ScRuGa (space group P-62m), neutral Ru-on-Ga antisite (next to 3 Ru and 6 Sc), 27-atom cell by r²SCAN → average outward movement of the atoms coordinating the defect site -0.044 Å, maximum host-atom displacement 0.112 Å
Sr2ScBiO6 (space group P21/c), (010)-oriented surface, t_film = 8.7 Å by HSE06 → nearest-neighbor distance averaged over all atoms 2.096 Å, z_max − z_min of the slab's atomic positions 7.880 Å, minimum atomic pair distance r_min 1.873 Å
ordered In0.75Ga0.25As0.625Sb0.375 (space group Cm), P on the Sb site (site 2 of 3), substitution level 1/6 by HSE06 → substitution energy E_sub 0.00 eV
Ru2CoAl3 (space group P4/nmm) by HISS → density of states within about 0.4 eV of the Fermi energy 0.319 states/eV per atom
Nb2MoReSe8 (space group Pmm2), neutral Re on the Se site (site 2 of 4), 24-atom host supercell by MS-B86bl → density of states within about 0.4 eV of the Fermi energy 0.368 states/eV per atom
Mg9La16Y2 (space group C2/m), close dopant pair by WC → density of states within about 0.4 eV of the Fermi energy 1.232 states/eV per atom
Ru2Si (space group C2/m), neutral Ru vacancy (12-fold site), 36-atom host supercell by r²SCAN → density of states within about 0.4 eV of the Fermi energy 0.624 states/eV per atom
W2TiMoS8 (space group P3m1), neutral S vacancy (site 6 of 8), 48-atom host supercell by HSE06+D3(BJ) → density of states within about 0.4 eV of the Fermi energy 0.098 states/eV per atom